LAK on r²SCAN geometries run on InGaZnO4 in the amorphous state, O atom (bonded to 1 In, 1 Ga and 1 Zn; 3.27 Å from the defect) at an O vacancy (charge +2; the missing O was bonded to 2 In and 1 Ga; nearest metals In at 2.3 Å, Ga at 2.9 Å, In at 3.0 Å, Ga at 3.7 Å and Ga at 3.8 Å) (remark: such values missed their lab check; a learned potential made the glass) finished: C_Q (e²qQ/h) of ¹⁷O = 4.37 MHz